Calculated properties

| compound | symmetry | case | theory | outer atoms move out from slab middle (O) [Å] |
|---|---|---|---|---|
| monoclinic C₄H₆Mn₂O₆ | No. 14 | (0 1 0) surface, H₂O termination above O | r2SCAN+U+rVV10 | 0.02 |